First-principles data

When PdNiGeSi (Pmc21) is calculated with DFT-PBE (remark: doubtful: it includes the strain energy of another functional's geometry), the E_form is -0.41 eV/atom.
We ran DFT-r2SCAN on Ta2CN (Pmma) and found that its DOS within ~0.4 eV of EF is 0.411 states/eV per atom.